[DFT-LDA] PtS6Se2Zr3 (space group #166), +1.6% uniaxial strain parallel to [0001]: calculated bandgap = 0.20 eV